Computed values

Crystal, Space group, Method, Remark, Formation energy [eV/atom]
cubic Zr4Co5Ag3Sn4 intermetallic, P-43m, HSE, doubtful: it includes the strain energy of another functional's geometry, -0.28